## Hf2ZnN in R-3m, (11-20) surface, 8.0 Å film
MACE-MPA-0 (machine-learned potential) results
surface energy: 1.7 J m-2

## monoclinic CaP$_{4}$ in P2$_{1}$/c, (010) facet, 12.9 Å film
BLYP results
remark: doubtful: it includes the strain energy of another functional's geometry
surface energy: 0.6 J m-2

## tetragonal BaCuAs in I4$_{1}$md, (110) facet, 6.2 Å film
HISS results
remark: doubtful: it includes the strain energy of another functional's geometry
surface energy: 0.6 J m-2

## orthorhombic Nb$_{6}$WMo$_{5}$ in Immm, (001) facet, 20.3 Å film
DFT-LDA results
remark: doubtful: it includes the strain energy of another functional's geometry
surface energy: 3.1 J m-2

## orthorhombic FeAl$_{5}$ in Pmma, (001) facet, 13.9 Å film
hybrid DFT (HSE06) results
remark: doubtful: it includes the strain energy of another functional's geometry
surface energy: 1.4 J m-2

## rhombohedral Fe$_{2}$Co$_{3}$ in R$\bar{3}$m, (0001) facet, 8.1 Å film
hybrid DFT (HSE06) results
remark: doubtful: it includes the strain energy of another functional's geometry
surface energy: 2.6 J m-2

## delafossite CuAlO$_{2}$ in R$\bar{3}$m, (11$\bar{2}$0) facet, 10.0 Å film
hybrid DFT (HSE06) results
surface energy: 1.3 J m-2

## Co2PdNi in P-6m2, (11-20) surface, 3.8 Å film
DFT (r2SCAN) results
surface energy: 2.1 J m-2

## monoclinic Pt$_{3}$Au$_{2}$Cu$_{4}$ in C2/m, (100) facet, 8.0 Å film
hybrid DFT (HSE06) results
remark: doubtful: it includes the strain energy of another functional's geometry
surface energy: 1.6 J m-2

## monoclinic TaW$_{2}$Mo$_{8}$ in C2/m, (001) facet, 5.9 Å film
optPBE-vdW results
remark: doubtful: it includes the strain energy of another functional's geometry
surface energy: 3.4 J m-2

## tetragonal Rb$_{4}$GaI$_{5}$ in I4, (100) facet, 22.5 Å film
DFT (PBEsol) results
surface energy: 0.1 J m-2

## orthorhombic InAl$_{2}$AsSb$_{2}$ in Imm2, (100) facet, 10.8 Å film
HISS+SOC results
remark: doubtful: it includes the strain energy of another functional's geometry
surface energy: 0.7 J m-2

## Ba2AuP in R3m, (11-20) surface, 4.6 Å film
DFT (r2SCAN) results
surface energy: 0.5 J m-2

## MgFe4Rh5 in P4/mmm, (110) surface, 4.2 Å film
MACE-MPA-0 (machine-learned potential) results
surface energy: 1.7 J m-2

## orthorhombic Zr$_{5}$C$_{4}$N in Immm, (010) facet, 4.6 Å film
PET-OMAD-S (machine-learned potential) results
surface energy: 1.7 J m-2

## SrAl2TiO6 in C2/c, (001) surface, 8.3 Å film
DFT (PBEsol) results
surface energy: 1.1 J m-2

## orthorhombic GaB$_{2}$P$_{3}$ in Imm2, (100) facet, 6.7 Å film
hybrid DFT (HSE06) results
surface energy: 1.2 J m-2

## trigonal TaAlN$_{2}$ in P3m1, (11$\bar{2}$0) facet, 9.3 Å film
DFT (r2SCAN) results
surface energy: 1.1 J m-2

## Zr4AuAg in P4/mmm, (110) surface, 6.9 Å film
PET-MAD-S 1.6 (machine-learned potential) results
surface energy: 1.8 J m-2

## orthorhombic Au$_{6}$Ag$_{5}$Ge in Immm, (001) facet, 6.1 Å film
SG4 results
remark: doubtful: it includes the strain energy of another functional's geometry
surface energy: 1.2 J m-2

## rhombohedral Al$_{5}$P$_{2}$Sb$_{3}$ in R3m, (11$\bar{2}$0) facet, 4.2 Å film
PET-OMat-S+D3(BJ) (machine-learned potential) results
surface energy: 0.7 J m-2

## orthorhombic Pd$_{2}$In in Pnma, (010) facet, 10.4 Å film
hybrid DFT (HSE06) results
remark: doubtful: it includes the strain energy of another functional's geometry
surface energy: 1.3 J m-2

## monoclinic Y$_{6}$C$_{2}$N in C2/m, (010) facet, 3.5 Å film
hybrid DFT (HSE06) results
remark: doubtful: it includes the strain energy of another functional's geometry
surface energy: 1.1 J m-2

## NaAgF2 in C2/m, (100) surface, 8.2 Å film
DFT-LDA results
remark: doubtful: it includes the strain energy of another functional's geometry
surface energy: 0.3 J m-2

## monoclinic Ba$_{2}$GaSnAs in P2$_{1}$/m, (010) facet, 9.2 Å film
hybrid DFT (HSE06) results
remark: doubtful: it includes the strain energy of another functional's geometry
surface energy: 0.7 J m-2

## tetragonal CoAu$_{2}$Zn$_{5}$ in I4/mmm, (100) facet, 5.9 Å film
DFT (r2SCAN) results
surface energy: 1.2 J m-2

## hexagonal Ti$_{2}$NiAl$_{3}$ in P6$_{3}$/mmc, (10$\bar{1}$0) facet, 4.4 Å film
PET-OMat-S (machine-learned potential) results
surface energy: 1.6 J m-2

## monoclinic Mg$_{2}$La$_{3}$In$_{4}$ in C2/m, (110) facet, 9.0 Å film
DFT-LDA results
remark: doubtful: it includes the strain energy of another functional's geometry
surface energy: 0.9 J m-2

## orthorhombic Cs$_{2}$PdH$_{2}$ in Pnnm, (001) facet, 8.1 Å film
PET-OMat-S+D3(BJ) (machine-learned potential) results
surface energy: 0.3 J m-2

## orthorhombic Zr$_{2}$AlSi$_{2}$ in Immm, (100) facet, 3.9 Å film
DFT (PBEsol) results
surface energy: 1.9 J m-2

## monoclinic Mg$_{3}$SeTe$_{2}$ in Cc, (010) facet, 20.0 Å film
BLYP results
remark: doubtful: it includes the strain energy of another functional's geometry
surface energy: 0.3 J m-2

## rhombohedral Ni$_{3}$Se$_{2}$, (10$\bar{1}$0) facet, 5.1 Å film
r²SCAN+rVV10 results
surface energy: 1.2 J m-2